Computed values

1. Ti2WMoSi4 [Pmm2], V substituting for Ti (next to 4 Mo, 6 Si and 2 Ti), 1 in 8: DFT (PBEsol) density of electronic states g(E) within roughly 0.4 eV on either side of the Fermi level 0.467 states/eV per atom
2. C40 NbSi2: DFT (PBE) (remark: doubtful: it includes the strain energy of another functional's geometry) ΔHf -0.6 eV/atom; vs experimental value: formation enthalpy = -138 kJ/mol (298 K)
3. CsCl-type LiHg, (110) face, 11.5 Å film: r2SCAN meta-GGA surface energy 0.6 J/m²
4. Zn3Cd2S4Te [Imm2]: DFT (PBEsol) cell volume per atom 23 Å³/atom
5. NbSnS3Se [Cm]: r2SCAN+D3(BJ) calculated energy band gap 0.0 eV
6. CoWP [Pnma], (010) face, 5.6 Å film: DFT-LDA WF 5.1 eV
7. WMoSe2Te2 [Pm], sheet, 1 layer: DFT (PBEsol) electron affinity 3.7 eV
8. Al2B3As4P [Cm]: DFT (PBEsol) theoretical density 4.199 g/cm3, avg. NN distance rNN 2.126 angstrom, a-axis lattice constant 12.04 angstrom, unit-cell parameter b 3.547 angstrom, length of lattice vector c 8.856 angstrom, interaxial angle β in the conventional cell 119.3 deg